splitting of chemisorbed NbF3 into adsorbed NbF2 and a fluorine adatom on Si-terminated NbSi2(10-12); rev-vdW-DF2 (remark: this method puts whole depositions too far uphill; the surface itself rearranges); reaction energy (each species adsorbed separately) -0.15 eV
low-density amorphous InGaZnO4 (4.75 g/cm³), O atom (bonded to 2 In, 1 Ga and 1 Zn; to 2 In and 1 Zn without the defect; 3.03 Å from the defect) at interstitial H (charge -1; as a hydroxyl; nearest metals Zn at 2.4 Å, In at 2.7 Å, Ga at 3.0 Å, Zn at 3.4 Å and Zn at 4.0 Å); r2SCAN (remark: not checked against measurements; a learned potential made the glass; metals trap two of the electrons, and in HSE06 such forms are almost never as stable as charge +1; includes a lasting rearrangement of the glass; without the cell's charged background, about 0.2 eV higher per unit of positive charge; with the core hole its sign may differ); initial-state O 1s binding-energy shift (relative to its element's mean in the defect-free film) -0.41 eV; initial-state O 1s binding-energy shift (relative to the same atom without the defect) -0.44 eV
OsAl (space group Pm-3m), Os vacancy; PBEsol + defect scattering theory (remark: not checked against measurements; spin-orbit coupling would change it); residual resistivity in the dilute limit 7.04 μΩ cm per at.%
W(110) with a terrace Cl density of 5.3 per nm², etch step *WCl3 + *Cl → WCl4(g) (the W is an adatom, and takes Cl from the terrace), simulation cell with a 1.13 nm² cross-section parallel to the surface; rev-vdW-DF2//r²SCAN+rVV10 (remark: not checked against measurements; a structure isn't fully relaxed); reaction energy (to the adsorbed product in its lowest form found) 0.06 eV
a free-standing (100) film of 10 cation layers cut from tetragonal (P42/nmc) ZrO2, indexed on a 3.6 × 3.6 × 5.2 Å cell, bare; LDA on r²SCAN+rVV10 geometries (remark: not checked against measurements); energy of the crystal that it was cut from relative to the bulk monoclinic (P21/c) phase 54.7 meV per cation
gaseous RuOBr4, name: tetrabromooxoruthenium; ωB97X-D3(BJ); zero-point energy 0.211 eV; lowest harmonic wavenumber 42 cm-1; highest harmonic wavenumber 1139 cm-1
the bcc Mo(110) / 3.6 Cl atoms per nm² / bcc Mo(110) junction, listed from the bottom up, close-packed rows parallel; LAK + Landauer transport (remark: the same calculation in r2SCAN missed its lab check on sharp joins of pure metals; an idealized interface); specific resistance 0.696 fΩ m²; mean electron reflection probability 43.7 %; Landauer conductance per area 0.6285 ×10¹⁵ S/m²
atomic I adsorbed on Mo/Si-terminated tetragonal MoSi2(110); optB88-vdW//rev-vdW-DF2 (remark: the same calculation in rev-vdW-DF2 missed its lab check on binding energies); harmonic free energy of adsorption at 10 Pa (200 °C) -1.91 eV; harmonic free energy of adsorption at 10 Pa (300 °C) -1.71 eV; harmonic free energy of adsorption at 10 Pa (400 °C) -1.51 eV
a-MoO3 with 4.1 OH/nm² (Mo native oxide model), reaction MoCl5 → MoCl4* + Cl* at a full inhibitor layer of aniline (bound by aniline + OH* → C6H6N* + H2O; 2.7 per nm²), cell footprint 1.46 nm²; HSE06-D3(BJ)//r²SCAN+rVV10 (remark: not checked against measurements; one patch of a glass that a learned potential made); reaction energy (from the separated reactants to the adsorbed products) -1.04 eV
reaction BH2(OH2)(g) + e⁻ → BH(OH2)⁻(g, weakly bound fragment complex) + H(g); r²SCAN-D4//ωB97X-D3(BJ) (remark: not checked against measurements; the neutral has a lower form); thermochemical threshold energy at 0 K 0.09 eV
intermediate 1 in the scission of the Si-O bond of SiO2 (cluster model SiF3-OSi(OH)2F) by HF in an aqueous medium, 3 further explicit waters, etchant at 1 mol/L, associative path; at this point: adduct; B3LYP-D4/C-PCM; Si-O distance (bond to the leaving group) 1.651 Å
Si substituting for Co at the coincidence interface of B20 CoSi(001) with Ru(0001), one antisite atom per 0.96 nm², matched at 5:15 surface cells, rotated by 11.6°, Ru strained by 2.5% and -1.4%; r2SCAN (remark: not checked against measurements; an idealized interface, with no sites tried inside the Ru; the host has moments that may be an artifact; the interface was relaxed in a higher electronic state; the conductor would break within itself first); free-surface segregation energy from a substitutional site in bulk CoSi (negative if bound) (antisite atom on the CoSi fracture surface) -2.50 eV
amorphous SiO2 surface bearing 4.1 OH per square nanometre, etch step (*O)3Si(OH) + H2O(g) + H2O(g) → (*O)2Si(OH)2 + *OH + H2O(g) (H2O breaking the Si-O back bond, with a second H2O as the proton's relay), initial first coordination shell of one Si: four O neighbors at 1.59, 1.61, 1.64, 1.65 Å, in-plane cell area 1.45 nm²; ωB97M-V//r²SCAN+rVV10 (remark: not checked against measurements; one patch of a glass that a learned potential made; one site of one small amorphous model; the surface is metastable, as it has a lower form); co-adsorption energy of both molecules before reaction (negative if bound) -1.27 eV; reaction energy (from the separated reactants to the separated products) -0.97 eV; reaction energy (from the separated reactants to the separated products, at the best site found) -1.23 eV; reaction energy (from the separated reactants to the adsorbed products, before desorption) -1.65 eV
SiBrI2 adsorbed on the (131) surface of C54-phase TiSi2 with mixed Si/Ti termination (lattice parameters a < b < c); RPBE//rev-vdW-DF2 (remark: the same calculation in rev-vdW-DF2 missed its lab check; some starts fell apart, so it may be short-lived); formation energy (against HBr(g), SiH4(g), HI(g) and H2(g)) -3.35 eV
amorphous In-Zn oxide (In:Zn = 5:1), In atom (neighbours O at 2.09, 2.14, 2.14, 2.14 and 2.15 Å; nearest metal In at 3.13 Å; 5.09 Å from the defect) at an O vacancy (charge +1; the missing O was bonded to 3 In; nearest metals In at 1.9 Å, In at 2.0 Å, In at 2.1 Å, In at 3.5 Å and In at 3.8 Å); HSE06 on r²SCAN geometries (remark: not checked against measurements; a learned potential made the glass; it may ionize in a larger cell; this method's Ga and In couplings were 30 to 70% too small in two measured radicals; the isotropic part lacks core polarization; this form is never the stable one in HSE06); isotropic ¹¹⁵In hyperfine coupling 126 MHz; principal ¹¹⁵In hyperfine value (smallest in size) 124 MHz; principal ¹¹⁵In hyperfine value (middle in size) 125 MHz; principal ¹¹⁵In hyperfine value (largest in size) 130 MHz
monoclinic HfO2 (space group P21/c), Sc on Hf's site, net spin 1 μB at charge 0 and 0 μB at charge -1; DD-r²SCAN (remark: the same atoms are lower as another defect; such values missed their lab check); effective phonon energy (charge 0, along the 0/-1 configuration coordinate) 29 meV; relaxation energy (charge -1, from the geometry of charge 0) 1.37 eV; Huang Rhys factor (charge -1, from the geometry of charge 0) 37; effective phonon energy (charge -1, along the 0/-1 configuration coordinate) 32 meV; emission width at 0 K (electron capture at charge 0) 0.56 eV
additional ruthenium atom in the amorphous Ta2O5 matrix, in charge state +1, EF = (E_VBM + E_CBM)/2, averaged over the most favourable site per cell; DD-PBE0 on r²SCAN geometries (remark: not checked against measurements; a learned potential made the glass); solution energy (against a free Ru atom) -3.98 eV
cubic Y2O3 (space group Ia-3), vacancy of O next to a vacancy of O, charge +1, spin 1/2, about C2 symmetry, nucleus: Y with 5 O at 2.21 to 2.29 Å, 4.15 Å from the atom with the most spin, mean of 2 alike; r²SCAN on HSE06 geometries; net spin on the atom (in its Voronoi cell) 0.077 electrons
the reaction Mo(NH2)I4* → Mo(NH)I4* + H* on Mo/N-terminated β-Mo2N(001); rev-vdW-DF2 (remark: this method missed its lab check); activation barrier from the adsorbed reactant 1.20 eV
gaseous MoCl2(CO)⁺, quartet, cation of: carbonyldichloromolybdenum; PBE0-D3(BJ)//ωB97X-D3(BJ) (remark: the doublet is spin-contaminated, so the true gap may differ much); electronic energy of the doublet relative to the quartet 0.33 eV
TaB2 (space group P6/mmm), Cu migration by the interstitial mechanism; r2SCAN (remark: not checked against measurements; the ideal crystal is unstable in this method); migration barrier (in all three dimensions) 3.50 eV; solution energy at the highest saddle (against bulk Cu) 9.34 eV; energy of the true interstitial above the lowest form, where it takes a host atom's site 3.18 eV; migration barrier as a true interstitial, never resting on a host atom's site 0.32 eV
thermal atomic layer deposition of iridium on Ir(111) from the CpIr(CO)₂ precursor and (CH3)2NNH2 co-reactant, doses: 10 Pa for 2 s then 100 Pa for 10 s, with 5 s purges; a mean-field microkinetic model on RPBE//rev-vdW-DF2 (worse than guessing on published processes) (remark: this model missed its lab check; the precursor already loosens a ligand as it lands; the model has no sink for the precursor's carbon, so any that stays limits growth; no growth of Ir, with solid C favoured; that may be false, as this functional puts deposition too far uphill); net Ir growth per cycle (100 °C) 0.00 atoms/nm²; net Ir growth per cycle (200 °C) 0.00 atoms/nm²; net Ir growth per cycle (300 °C) 0.00 atoms/nm²
In-Ga-Zn oxide (amorphous, 1:2:1 metal atomic ratio), In atom (neighbours O at 2.12, 2.15, 2.21, 2.22, 2.27 and 2.27 Å; nearest metal Ga at 2.99 Å; 4.83 Å from the defect) at an O vacancy (charge +1; the missing O was bonded to 2 Ga and 1 Zn; nearest metals Ga at 1.6 Å, Zn at 2.6 Å, Ga at 2.7 Å, Ga at 2.9 Å and Ga at 3.1 Å); r2SCAN (remark: not checked against measurements; a learned potential made the glass; this method's Ga and In couplings were 30 to 70% too small in two measured radicals; the isotropic part lacks core polarization; this form is never the stable one in HSE06); isotropic ¹¹⁵In hyperfine coupling 77.5 MHz; principal ¹¹⁵In hyperfine value (smallest in size) 75.3 MHz; principal ¹¹⁵In hyperfine value (middle in size) 75.7 MHz; principal ¹¹⁵In hyperfine value (largest in size) 81.3 MHz
one potassium atom on an unsupported hexagonal BN monolayer with a 21.8° tilt boundary of five- and seven-membered rings, with N-N bonds, adsorption site on approach from below; r²SCAN+rVV10 (remark: this method missed its lab check); height above the sheet's mid-plane -3.10 Å